DFT results

r²SCAN gives monoclinic Am(IO3)3 (space group P21/c, no. 14) an electron effective mass m* of 27.00 m_e. r2SCAN+rVV10 gives monoclinic K2AlP2S7 (space group C2/m, no. 12) an electron effective mass m* of 0.91 m_e. r2SCAN+rVV10 gives C16H12CoN2O6 (space group P21/c) an electron effective mass m* of 8.40 m_e. r²SCAN predicts that Cu2GeS3 (space group Cmc21) has an electron effective mass m* of 0.18 m_e. r2SCAN+rVV10 predicts that AgScTe2 (space group P2/m) has an electron effective mass m* of 0.60 m_e. r2SCAN+U gives monoclinic NaMnFe2(PO4)3 (space group C2/c, no. 15) an electron effective mass m* of 20.00 m_e. r2SCAN+rVV10 predicts that MnPa2S6 (space group Pnnm) has an electron effective mass m* of 10.00 m_e. r2SCAN+rVV10 gives monoclinic C17H14AgClN2O5 (space group P21/m, no. 11) an electron effective mass m* of 1.00 m_e. r2SCAN+rVV10 predicts that triclinic RbInBr6 (space group P1, no. 1) has an electron effective mass m* of 1.10 m_e. r2SCAN+rVV10 gives orthorhombic K3TaS4 (space group Pnma, no. 62) an electron effective mass m* of 2.60 m_e. r2SCAN+rVV10 gives orthorhombic Sr3PbTe4 (space group Pmmm, no. 47) an electron effective mass m* of 0.19 m_e. r²SCAN gives monoclinic Ca5SnS6 (space group C2/m, no. 12) an electron effective mass m* of 0.47 m_e. r2SCAN+rVV10 gives NH4CH2NS2 (space group Pca21) an electron effective mass m* of 1.80 m_e. r2SCAN+rVV10 gives orthorhombic RbNb4Br11 (space group Pmma, no. 51) an electron effective mass m* of 2.60 m_e. r2SCAN+rVV10 predicts that tetragonal SnS (space group P4/nmm, no. 129) has an electron effective mass m* of 0.59 m_e. In experiments on SnS (orthorhombic, Pnma), the electron mass is 0.45 m_e (density-of-states). r²SCAN gives trigonal BaIrSbO6 (space group P312, no. 149) an electron effective mass m* of 30.00 m_e. r²SCAN predicts that tetragonal La2ZnTi3O10 (space group I-4m2, no. 119) has an electron effective mass m* of 0.65 m_e. r²SCAN gives orthorhombic Sr2NpN3 (space group Cmc21, no. 36) an electron effective mass m* of 3.20 m_e. r2SCAN+U gives monoclinic LiUGeO5 (space group C2/c, no. 15) an electron effective mass m* of 4.70 m_e. r2SCAN+rVV10 predicts that tetragonal Fr2AgAuCl6 (space group I4/mmm, no. 139) has an electron effective mass m* of 0.45 m_e. r²SCAN gives tetragonal SrAgSF (space group P4/nmm, no. 129) an electron effective mass m* of 0.41 m_e. r2SCAN+U predicts that AgBiNiF6 (space group P-31c) has an electron effective mass m* of 1.70 m_e. r2SCAN+rVV10 gives triclinic (NH4)2Zn(H2P2O7)2·2H2O (space group P-1, no. 2) an electron effective mass m* of 0.51 m_e. r2SCAN+rVV10 gives AgGeCl3 (space group R3c) an electron effective mass m* of 1.00 m_e. r²SCAN predicts that body-centered tetragonal ZnO has an electron effective mass m* of 0.22 m_e. Experimentally, ZnO (phase not stated) has an electron mass of 0.27 m_e (4 K). r2SCAN+rVV10 predicts that monoclinic Ba2SrAl2P4 (space group C2/m, no. 12) has an electron effective mass m* of 0.37 m_e. r2SCAN+rVV10 gives CsNaMg2P2 (space group P4mm) an electron effective mass m* of 0.26 m_e. r2SCAN+rVV10 predicts that SrYCuSe3 (space group P21/m) has an electron effective mass m* of 0.50 m_e. r2SCAN+U predicts that Li5Ni5Sn2O12 (space group C2) has an electron effective mass m* of 5.80 m_e. r²SCAN gives cubic K2HoPuO6 (space group Fm-3m, no. 225) an electron effective mass m* of 12.00 m_e. r²SCAN predicts that monoclinic Nb2P4O15 (space group P21, no. 4) has an electron effective mass m* of 7.50 m_e. r²SCAN predicts that tetragonal CuMgPdF6 (space group P42nm, no. 102) has an electron effective mass m* of 4.80 m_e.